crystal & symmetry & theory & GH [GPa] & Young's modulus (Voigt–Reuss–Hill average) [GPa] & highest Gamma-point phonon wavenumber of the calculated cell [1/cm] & ΔE_mix vs. Cc Cd₂ZnTe₃ and Cc Hg₂ZnTe₃ [meV per atom] & Poisson's ratio from the Hill-averaged bulk and shear moduli & longitudinal wave speed cL in a polycrystal [km/s] \\
\hline
ZnHgCdTe₃ & P1 & PET-MAD-S 1.6 (machine-learned potential) & 16.38 & 43.43 & 173.9 & 0.711 & 0.325 & 3.142 \\